{"formula": "cubic cesium lead chloride", "xc": "PBE0@PBE", "calculated VBM–CBM gap [eV]": 3.5}